Computed values

orthorhombic SrSnOTe (#62); HSE06; calculated smallest direct gap 1.63 eV; calculated Eg^SOC 1.49 eV; calculated direct gap Eg,dir with spin-orbit coupling included 1.56 eV
BaNb2O4 (Pbcm); HSE06; calculated smallest direct gap 1.52 eV; calculated Eg^SOC 1.46 eV
tetragonal K2AtF (#129); r2SCAN+rVV10; calculated smallest direct gap 4.10 eV; calculated Eg^SOC 3.27 eV; calculated direct gap Eg,dir with spin-orbit coupling included 3.29 eV
monoclinic Ac2NSeBr (#12); HSE06; calculated smallest direct gap 2.56 eV; calculated Eg^SOC 1.91 eV; calculated direct gap Eg,dir with spin-orbit coupling included 2.53 eV
RbYbO2 (R-3m); HSE06; calculated smallest direct gap 4.90 eV
monoclinic NaSn2SbBr8 (#10); HSE06; calculated smallest direct gap 2.51 eV; calculated Eg^SOC 1.87 eV; calculated direct gap Eg,dir with spin-orbit coupling included 2.40 eV
orthorhombic C7H6CuN4 (#63); HSE06; calculated smallest direct gap 3.78 eV
trigonal YAcNpO6 (#163); HSE06; calculated smallest direct gap 3.98 eV
(VO)2(SeO3)3 (P21/c); HSE06; calculated smallest direct gap 3.35 eV; calculated Eg^SOC 3.33 eV
monoclinic KAuBr2Cl2 (#15); r2SCAN+rVV10; calculated smallest direct gap 1.69 eV; calculated Eg^SOC 1.56 eV
orthorhombic Ba(SH)2 (#62); HSE06; calculated smallest direct gap 4.57 eV; calculated Eg^SOC 4.46 eV
C38H30Cl2O2P2Ru (P-1); r2SCAN+rVV10; calculated smallest direct gap 2.82 eV
MgGaF5 (P212121); r2SCAN; calculated smallest direct gap 6.61 eV
KMnPuCl6 (P-31c); r2SCAN+U; calculated smallest direct gap 2.01 eV; calculated Eg^SOC 1.86 eV
monoclinic Rb2Cu2MnCl6 (#12); HSE06; calculated smallest direct gap 3.56 eV
monoclinic CuNpCl5 (#15); r2SCAN+U+rVV10; calculated smallest direct gap 0.97 eV; calculated Eg^SOC 0.93 eV